DFT results

An O vacancy holding one H (charge 0; as H on metal; the missing O was bonded to 2 In and 1 Zn; nearest metals In at 1.9 Å, In at 2.2 Å, Zn at 2.4 Å, Ga at 3.4 Å and Ga at 3.6 Å) in am-InGaZnO4 was studied in HSE06 on r²SCAN geometries (remark: not checked against measurements; a learned potential made the glass; it may ionize in a larger cell; this form is never the stable one in HSE06), where its square root of the second central moment of the full EPR spectrum due to In, Ga and H hyperfine interactions equals 582.8 mT, its standard deviation σ of the entire In, Ga and H hyperfine pattern in ESR after removing the nucleus with the largest contribution equals 148.1 mT and its spin participation ratio (as a fraction of a cell of about 170 atoms) equals 0.036.